Calculated properties

* Ag2Nb4O11 in Cc: r2SCAN C46 6.6 GPa
* MgCr2S4 in Fd-3m: r2SCAN C11 119 GPa, C12 73.3 GPa, C44 48.5 GPa
* Ca2PdH6 in I4/mmm: r2SCAN C11 152 GPa, C12 37.7 GPa, C13 33.4 GPa, C33 101 GPa, C44 46.8 GPa, C66 37.1 GPa
* CrNi2Pt in I-4m2: r2SCAN C11 279 GPa, C12 159 GPa, C13 151 GPa, C33 317 GPa, C44 131 GPa, C66 159 GPa
* BaCr2AsO10 in P-1: r2SCAN C45 -3.3 GPa, C46 -1.7 GPa, C56 -0.6 GPa
* C5H7N5O6 in P-1: r²SCAN+rVV10 C24 -14.2 GPa, C25 0.8 GPa, C26 7.8 GPa, C34 -16.0 GPa, C35 21.3 GPa, C36 0.9 GPa
* AgO in P42/mmc: r2SCAN C11 139 GPa, C12 85.2 GPa, C13 117 GPa, C33 226 GPa, C44 3.1 GPa, C66 0.7 GPa
* C14H34N4O4 in P-1: r²SCAN+rVV10 C45 4.2 GPa, C46 6.0 GPa, C56 4.4 GPa